orthorhombic Al2Pt5Si (space group Pbam) by r²SCAN -> nearest neighbours (Pt–Si) 2.40 Å, nearest neighbours (Pt–Al) 2.57 Å
tetragonal Hf2Ir9Zr (space group P4/mmm) by r²SCAN -> nearest neighbours (Ir–Ir) 2.78 Å, nearest neighbours (Hf–Ir) 2.79 Å, nearest neighbours (Zr–Ir) 2.79 Å
Y3RuSi2 (space group Pnma) by r²SCAN -> nearest neighbours (Ru–Si) 2.47 Å, nearest neighbours (Y–Ru) 2.78 Å, nearest neighbours (Y–Si) 2.95 Å
La3CuGa10 (space group Pmmm) by r²SCAN -> nearest neighbours (Ga–Ga) 2.45 Å, nearest neighbours (Cu–Ga) 2.52 Å, nearest neighbours (La–Ga) 3.26 Å
hexagonal Ga3Ni2Zr (space group P6/mmm) by r²SCAN -> nearest neighbours (Ni–Ga) 2.44 Å, nearest neighbours (Zr–Ni) 2.91 Å
trigonal HfO9Rh2Sr4 (space group P321) by r²SCAN -> nearest neighbours (Rh–O) 2.03 Å, nearest neighbours (Hf–O) 2.08 Å, nearest neighbours (Sr–O) 2.41 Å
monoclinic La4NiS7 (space group C2/m) by r²SCAN -> nearest neighbours (Ni–S) 2.22 Å, nearest neighbours (La–S) 2.74 Å
cubic CuPdZnZr (space group F-43m) by r²SCAN -> nearest neighbours (Pd–Zn) 2.73 Å, nearest neighbours (Zr–Cu) 2.73 Å, nearest neighbours (Zr–Pd) 2.73 Å
tetragonal CuPd3Zn2 (space group P4/mmm) by r²SCAN -> nearest neighbours (Pd–Zn) 2.59 Å, nearest neighbours (Pd–Cu) 2.60 Å
monoclinic Al24O40Zn3 (space group Cm) by r²SCAN -> nearest neighbours (Al–O) 1.74 Å, nearest neighbours (Zn–O) 1.87 Å
tetragonal Au3CuGe4Y2 (space group P-4m2) by r²SCAN -> nearest neighbours (Au–Ge) 2.47 Å, nearest neighbours (Cu–Ge) 2.54 Å, nearest neighbours (Y–Ge) 3.11 Å
tetragonal CuMgSi (space group P4/nmm) by r²SCAN -> nearest neighbours (Cu–Si) 2.42 Å, nearest neighbours (Mg–Si) 2.71 Å